Calculated properties

compound & symmetry & case & functional & result \\
\hline
CSi$_6$Sn & P-42m & +2.25% uniaxial strain parallel to [001] & GFN1-xTB (tight binding) & cell volume per atom 19.8 A^3/atom \\
In$_3$NiPd & P3m1 & +0.75% uniaxial strain parallel to [11-20] & DFT-PBE & density of states within about 0.2 eV of the Fermi energy 0.332 states/eV per atom; strain energy 0.346 meV per atom; uniaxial stress (tension positive) 0.701 GPa \\